DFT (PBEsol) run on (100)-oriented inverse trirutile WV2O6 surface, 9.3 Å film (remark: doubtful) finished: work function = 5.3 eV
r²SCAN+SOC run on (101)-oriented MgHf2Ir3 surface (P4/mmm), 6.0 Å film finished: work function = 3.8 eV
r2SCAN meta-GGA run on (110)-oriented Ti2Rh surface (I4/mmm), 6.4 Å film finished: work function = 4.2 eV
r²SCAN+SOC run on (001)-oriented Hf2TiC2 surface (C2/m), 11.7 Å film finished: work function = 2.8 eV
BEEF-vdW run on (100)-oriented Sc3SiN surface (P4/mbm), 6.0 Å film finished: work function = 3.0 eV
r2SCAN meta-GGA run on (100)-oriented Mo2RhNi surface (I4/mmm), 7.5 Å film finished: work function = 4.4 eV
HSE06 hybrid DFT run on Nb2W4Mo3 (P-3m1), (10-10) surface, 7.8 Å film finished: work function = 4.1 eV
r²SCAN+rVV10 run on (010)-oriented URuB4 surface (Cmmm), 4.7 Å film finished: work function = 3.3 eV
r2SCAN meta-GGA run on (110)-oriented Fe3Al2B2 surface (Cmmm), 8.5 Å film (remark: doubtful) finished: work function = 4.8 eV
DFT (PBEsol) run on (11-20)-oriented CoCuIn3 surface (P3m1), 6.6 Å film finished: work function = 4.4 eV
HSE06 hybrid DFT run on (11-20)-oriented Rh2Sn3 surface (P63/mmc), 6.3 Å film finished: work function = 4.6 eV
HSE06 hybrid DFT run on (111)-oriented L12 TiIr3 surface (Pm-3m), 8.9 Å film finished: work function = 4.9 eV
HSE06 hybrid DFT run on (101)-oriented LaCr2P2 surface (I4/mmm), 7.1 Å film (remark: doubtful) finished: work function = 4.1 eV
DFT (PBEsol) run on VTaCSe2, Br-for-Se substitution (next to 3 Ta) in a sheet, 25% Br (remark: doubtful) finished: work function = 4.0 eV
HSE06 hybrid DFT run on Au4Cu2Zn3 (C2/m), (001) surface, 11.8 Å film finished: work function = 4.4 eV
r2SCAN meta-GGA run on (001)-oriented ZrPdIn2 surface (Cmcm), 3.5 Å film finished: work function = 4.1 eV
r2SCAN meta-GGA run on Ba6CaMg, (100) film, about 10 Å thick ({110} on the underlying tetragonal axes), with Li for the outermost Ca finished: work function = 2.4 eV
SOGGA run on Sc6Ga2N (Fm-3m), (111) surface, 20.1 Å film finished: work function = 3.8 eV
r²SCAN+rVV10 run on CoSeS (P3m1), two-dimensional crystal, 3 layers (remark: doubtful) finished: work function = 5.6 eV
HSE12s run on (10-10)-oriented Ru3CuAl2 surface (P-3m1), 3.6 Å film finished: work function = 4.4 eV
rMS-RPBEl run on (010)-oriented Ca3Pt4Si2 surface (C2/m), 6.4 Å film finished: work function = 3.1 eV
r²SCAN+rVV10 run on (11-20)-oriented Ti3NiS6 surface (R-3), 11.5 Å film finished: work function = 5.5 eV
r²SCAN+SOC run on (001)-oriented Y2Pt6Al surface (C2/m), 18.0 Å film finished: work function = 4.7 eV
optB88-vdW run on (001)-oriented Ta2WGe3Si3 surface (C2), 6.6 Å film finished: work function = 4.4 eV